Computed values

When CuBSSe (space group Cc) is calculated with TASK, the electron effective mass is 0.41 m₀.

When Ti2Se3 (space group R-3m) (-1% uniaxial strain along [11-20]) is calculated with hybrid DFT (HSE06), the calculated E_gap is 0.0 eV.

We ran DFT (r2SCAN) on HAlSeO5 (space group C2/c) and found that its ΔH_f is -1.6 eV/atom.

When B2 MnPd (space group Pm-3m) (+2.4% biaxial strain in the (001) plane) is calculated with PBEsol+DMFT (remark: not the ground state), the highest long-lived on-site d-electron moment in the paramagnetic (PM) phase is 3.942 μ_B and the largest instantaneous d-shell magnetic moment is 4.024 μ_B.

We ran TASK on Zr2Pt2Se5Te3 (space group P3m1) (+1.2% biaxial strain in the (0001) plane) and found that its average DOS within approximately ±0.4 eV of the Fermi level is 0.250 states/eV per atom.

We ran rev-vdW-DF2 on SnSe2 (space group P-3m1) (on the lattice of SnS2) and found that its lowest optical phonon frequency at Γ (imaginary shown as negative) is 134.6 cm⁻¹.

When Ba4NiP (space group P2/m) is calculated with DFT (r2SCAN), the ΔH_f is -0.4 eV/atom.

When VPbGe (space group P3112) is calculated with DFT (r2SCAN), the magnetic moment is 0.3 Bohr magnetons per atom.